| compound | system | method | remark | result |
|---|---|---|---|---|
| wurtzite-type Al$_{0.75}$Sc$_{0.25}$N with lutetium substituted on 12.5% of the cation sites | fully relaxed, single Al$_{30}$Sc$_{12}$Lu$_{6}$N$_{48}$ SQS | HSE06 on r2SCAN+rVV10 geometries | this method missed its lab check | computed energy band gap (counting any defect levels) 4.53 eV |
| tetragonal (P42/nmc) Hf0.5Zr0.5O2 with Ga on 6.25% of the cation sites and compensating vacancies on 1.56% of the O sites | stress-free, one quasi-random Hf15Zr15Ga2O63 cell | HSE06 on r2SCAN+rVV10 geometries | not checked against measurements | computed energy band gap (counting any defect levels) 5.81 eV |
| HfO$_{2}$:Fe (Pca2₁, 18.8% cation-site substitution, 4.69% of O sites vacant for charge balance) | zero stress, single Hf$_{26}$Fe$_{6}$O$_{61}$ SQS cell, homogeneous polarization switching with polar and spacer layers interchanged | HSE06 on r2SCAN+rVV10 geometries | an electronic state is unsure | computed energy band gap (at the transition state) 3.40 eV |
| monoclinic (P21/c) ZrO2 with La on 6.25% of the cation sites and compensating vacancies on 1.56% of the O sites | clamped to the polar phase's (001) plane at +1% biaxial strain, in its own lowest orientation, one quasi-random Zr30La2O63 cell | r²SCAN | not checked against measurements | computed energy band gap (counting any defect levels) 4.02 eV |
| polar orthorhombic (Pca21) HfO2 with Gd on 6.25% of the cation sites and F on 3.12% of the anion sites | stress-free, one quasi-random Hf30Gd2O62F2 cell | r²SCAN | not checked against measurements; 4f levels left out | computed energy band gap (counting any defect levels) 4.93 eV |
| 5-layer stack of MoS2 in AbA BcB AbA BaB CbC stacking | anion positions in capital letters, lowest atomic plane first | HSE06 on r2SCAN+rVV10 geometries | not checked against measurements | computed energy band gap 1.48 eV |
| aluminum and silicon co-doped monoclinic HfO$_{2}$ (P21/c) on 6.25% and 3.12% of cation sites respectively, with 1.56% of O sites vacant for charge compensation | fully relaxed, single Hf$_{29}$Al$_{2}$SiO$_{63}$ SQS | HSE06 on r2SCAN+rVV10 geometries | not checked against measurements | computed energy band gap (counting any defect levels) 5.70 eV |
| Ruddlesden-Popper phase Ca$_{2}$ZrO$_{4}$ | film orientation: (001), biaxial strain: -2%, space group: Pbca | DD-PBE0 on r2SCAN+rVV10 geometries | not checked against measurements | computed energy band gap 6.44 eV |
| antipolar orthorhombic (Pbca) Hf$_{0.5}$Zr$_{0.5}$O$_{2}$ doped with 12.5 cat.% Dy, charge-compensated by oxygen vacancies on 3.12% of the O sites | fully relaxed, single Hf$_{14}$Zr$_{14}$Dy$_{4}$O$_{62}$ SQS | PBEsol | not checked against measurements; 4f levels left out | computed energy band gap (counting any defect levels) 3.74 eV |
| P21/c ZrO$_{2}$ with 12.5% of the cations replaced by Y and 6.25% by W | fully relaxed, single Zr$_{26}$Y$_{4}$W$_{2}$O$_{64}$ SQS | HSE06 | not checked against measurements | computed energy band gap (counting any defect levels) 3.96 eV |
| layered hexagonal (held flat) AlN with Er on 50% of the cation sites | stress-free, one quasi-random Al24Er24N48 cell | r²SCAN | the same calculation in HSE06 missed its lab check; 4f levels left out | computed energy band gap (counting any defect levels) 1.58 eV |
| polar orthorhombic Hf$_{0.5}$Zr$_{0.5}$O$_{2}$ whose cation sites are 6.25% Y and 6.25% Gd, with 3.12% of the O sites vacant to compensate | fully relaxed, single Hf$_{14}$Zr$_{14}$Y$_{2}$Gd$_{2}$O$_{62}$ SQS | HSE06 | not checked against measurements; 4f levels left out | computed energy band gap (counting any defect levels) 5.29 eV |
| wurtzite-type AlN with gadolinium substituted on 41.7% of the cation sites | zero stress, single Al$_{28}$Gd$_{20}$N$_{48}$ SQS, lowest-energy unconstrained switching path found, 48 f.u. reversed | HSE06 on r2SCAN+rVV10 geometries | 4f levels left out | computed energy band gap (at the transition state) 2.91 eV |
| Si-doped tetragonal Hf$_{0.5}$Zr$_{0.5}$O$_{2}$ (P42/nmc) with 3.12% of the cation sites substituted | fully relaxed, single Zr$_{16}$Hf$_{15}$SiO$_{64}$ SQS | HSE06 on r2SCAN+rVV10 geometries | not checked against measurements | computed energy band gap (counting any defect levels) 5.91 eV |
| rutile cell of 8 TiO$_{2}$ formula units with 2 Ti replaced with Sc and 1 O atom removed | (001) film held at 0% biaxial epitaxial strain, most favorable configuration found, Imm2 (No. 44) | LDA | not checked against measurements | computed energy band gap 2.26 eV |
| wurtzite GaN with Lu on 33.3% of the cation sites | (0001) film at -2% biaxial strain, one quasi-random Ga32Lu16N48 cell | HSE06 on r2SCAN+rVV10 geometries | this method missed its lab check | computed energy band gap (counting any defect levels) 3.39 eV |